Compound  Symmetry  Case  Functional  Result
4H-PbI₂  -  bismuth on the lead site (BiPb), 25% Bi doping  r2SCAN+D3(BJ)  unit-cell edge length a 4.679 Å; unit-cell parameter c 13.72 Å; average distance from the dopant site to its 6 nearest neighbors 3.183 Å; change in average atomic volume 0.830 %
Mo₂Ta  No. 139  iron on the molybdenum site (FeMo), substituted fraction x = 1/18  DFT-r2SCAN  unit-cell edge length a 3.181 Å; unit-cell parameter c 9.611 Å; average distance from the dopant site to its 8 nearest neighbors 2.728 Å; change in average atomic volume -0.627 %
PtCoRuTa  No. 47  iron on the cobalt site (FeCo), substituted fraction x = 1/8  DFT-PBEsol  unit-cell edge length a 3.732 Å; unit-cell edge length b 3.763 Å; unit-cell parameter c 3.921 Å; average distance from the dopant site to its 12 nearest neighbors 2.694 Å; change in average atomic volume 0.191 %
AgRh₅La₈  No. 82  copper on the rhodium site (CuRh) (site 2 of 2), substituted fraction x = 1/10  DFT-r2SCAN  unit-cell edge length a 9.187 Å; unit-cell parameter c 8.908 Å; average distance from the dopant site to its 4 nearest neighbors 2.965 Å; change in average atomic volume 0.531 %
Pd7InSb2As2  C2/m  Ga substituting for As, 1 in 8  DFT-r2SCAN  unit-cell edge length a 5.523 Å; unit-cell edge length b 5.523 Å; unit-cell parameter c 15.47 Å; average distance from the dopant site to its 5 nearest neighbors 2.500 Å; change in average atomic volume -0.004 %
AgGe2As3  Cc  -  DFT-r2SCAN  unit-cell edge length a 7.021 Å; unit-cell edge length b 12.30 Å; unit-cell parameter c 6.984 Å; ρ 5.535 g/cm^3; mean NN distance 2.447 Å; angle β between the conventional lattice vectors a and c 108.0 deg
AlCoMn  No. 129  -  DFT-PBEsol  unit-cell edge length a 2.765 Å; unit-cell parameter c 8.829 Å; ρ 6.932 g/cm^3; mean NN distance 2.399 Å; avg. distance from Co to its 8 NNs 2.432 Å
AlIn₂AsSb₂  No. 156  silicon on the aluminum site (SiAl) (next to 4 Sb), 25% Si doping  DFT-PBEsol  unit-cell edge length a 4.442 Å; unit-cell parameter c 21.43 Å; average distance from the dopant site to its 4 nearest neighbors 2.628 Å; change in average atomic volume -0.051 %